Calculated properties

Task: estimate the DFT-r2SCAN result for V4Ir2CN (space group P-3m1).
Answer: first-neighbor distance r(V–N) 1.97 Å, first-neighbor distance r(V–C) 1.99 Å and first-neighbor distance r(V–Ir) 2.68 Å

Task: estimate the DFT-r2SCAN result for BaRhZnIn (space group R3m).
Answer: first-neighbor distance r(Rh–Zn) 2.56 Å, first-neighbor distance r(Rh–In) 2.79 Å and first-neighbor distance r(Ba–Zn) 3.50 Å

Q: What does DFT-r2SCAN give for barium calcium protactinium oxide (Ba4CaPa3O12) (space group Im-3m)?
A: The first-neighbor distance r(Pa–O) is 2.12 Å, the first-neighbor distance r(Ca–O) is 2.32 Å and the first-neighbor distance r(Ba–O) is 3.14 Å.

Q: What does DFT-r2SCAN give for intermetallic SrCaSn6 (space group P4/mmm)?
A: The first-neighbor distance r(Ca–Sn) is 3.35 Å, the Sn–Sn nearest-neighbor distance is 3.35 Å and the first-neighbor distance r(Sr–Sn) is 3.40 Å.

Task: estimate the DFT-r2SCAN result for intermetallic Pd5Cu2 (space group C2/c).
Answer: first-neighbor distance r(Pd–Cu) 2.62 Å and Pd–Pd nearest-neighbor distance 2.68 Å

Q: What does DFT-r2SCAN give for intermetallic YMg6Zn6 (space group Immm)?
A: The Zn–Zn nearest-neighbor distance is 2.66 Å, the first-neighbor distance r(Mg–Zn) is 2.77 Å, the Mg–Mg nearest-neighbor distance is 2.85 Å and the first-neighbor distance r(Y–Mg) is 3.24 Å.

Task: estimate the DFT-r2SCAN result for Y5Ge2O12 (space group C2/m).
Answer: first-neighbor distance r(Ge–O) 1.86 Å and first-neighbor distance r(Y–O) 2.27 Å

Q: What does r2SCAN+U+rVV10 give for (H3O)2LiTiF6 (space group C2/m)?
A: The first-neighbor distance r(O–H) is 1.03 Å, the first-neighbor distance r(H–F) is 1.42 Å, the first-neighbor distance r(Ti–F) is 1.91 Å and the first-neighbor distance r(Li–F) is 1.95 Å.